Calculated properties

compound	symmetry	method	remark	CBM effective mass [mₑ]
MgZrTe2	P63/mmc, hexagonal	HSE06	doubtful	0.14